Simulation summary

optB88-vdW predicts that CdI2-type hafnium diselenide has a bulk modulus K of 33 GPa.
As measured, Mo (Im-3m) has a bulk modulus of 261 GPa (bcc). PW91 gives molybdenum (space group Im$\bar{3}$m, #229) a bulk modulus K of 260 GPa.
PET-OMAD-S (machine-learned potential) gives TaV$_3$C$_4$ (space group Cmmm, #65) a bulk modulus K of 286 GPa.
PBE gives SnGeO$_4$ (space group I4$_1$/a, #88) a bulk modulus K of 158 GPa.